{"formula": "gas-phase reaction CH2CNCCH → CH2CN + CHC", "xc": "a collision-limit estimate on ωB97M-V//PBE0-D3(BJ) with Lindemann falloff", "remark": "not checked against measurements; unsure, as CCSD(T) disagrees", "log10 of an upper bound on the rate constant in s⁻¹ (300 °C, in 100 Pa of N2)": -15.4}
{"formula": "gas-phase reaction Sc(Me-amd)3 → Sc(CH3NC(CH3)NCH2)(Me-amd) + HMe-amd", "case": "HMe-amd: N,N'-dimethylacetamidine, Me-amd: N,N'-dimethylacetamidinate", "xc": "transition-state theory on PBE0-D3(BJ) with Lindemann falloff", "remark": "the same calculation in ωB97M-V missed its lab check on main-group rates; the saddle lies below the separated products; a bond opens before this saddle, over an unknown barrier", "log10 of an upper bound on the rate constant in s⁻¹ (300 °C, in 100 Pa of N2)": -7.4}
{"formula": "gas-phase reaction Cu(P(CH3)3)Cp → CuCp + P(CH3)3", "xc": "a collision-limit estimate on ωB97M-V//PBE0-D3(BJ) with Lindemann falloff", "remark": "not checked against measurements; unsure, as CCSD(T) disagrees", "log10 of an upper bound on the rate constant in s⁻¹ (300 °C, in 100 Pa of N2)": -1.2}
{"formula": "gas-phase reaction CH2CCHCHCHCCH → CH2CCCHCHCCH + H", "xc": "a collision-limit estimate on r2SCAN-D4//PBE0-D3(BJ) with Lindemann falloff", "remark": "not checked against measurements", "log10 of an upper bound on the rate constant in s⁻¹ (300 °C, in 100 Pa of N2)": -12.7}